Compound  Space group  System  Theory  Remark  Result
In3PAs2  Imm2  -  PET-OMAD-S (machine-learned potential)  -  bulk modulus 56 GPa
gallium antimonide  -  atomically thin sheet  PBE+D3(BJ)  doubtful  work function 4.90 eV
Zn3HgSSe2Te  Pm  -  DFT (PBE)  -  formation energy -0.50 eV per atom
TaVO5  Pm  at 10 GPa  GW (G0W0@PBE)  -  theoretical band gap 2.24 eV
MgNiPBr  Pmm2  -  MACE-MPA-0 (machine-learned potential)  doubtful: it relaxed to a cell whose proportions differ from the given one's by over 8%  lowest optical phonon at the zone centre (negative if imaginary) 28.38 cm⁻¹
ordered Zr$_{0.25}$Ti$_{0.75}$O$_2$  Cm  uniaxial strain ε = +2% along [100]  PW91  -  energy relative to the unstrained cell 1.395 meV/atom; uniaxial stress, positive in tension 1.785 GPa
B2NP  P-6m2  at 2 GPa  GLLB-SC  -  electron effective mass 0.10 electron masses
C3 O8 W1  C2  -  DFT (LDA)  -  formation energy -1.35 eV per atom